{"formula": "GeSiO4", "sg": "Cm", "case": "B substituting for Ge, 25% B", "xc": "DFT-r2SCAN", "unit-cell parameter a [Å]": 9.541, "b-axis lattice constant [Å]": 9.985, "cell parameter along the c axis [Å]": 5.002, "average bond length at the dopant site (4 nearest neighbors) [Å]": 1.463, "lattice volume change on a per-atom basis [%]": -6.696}
{"formula": "monoclinic Ca2LaSbO6", "sg": "#14", "case": "(001) surface plane, 16.5 Å film", "xc": "HISS+SOC", "remark": "doubtful: the cells may differ in a second way, such as a distortion that only some of them made, so their differences needn't come from the stated change", "calculated bandgap [eV]": 5.04}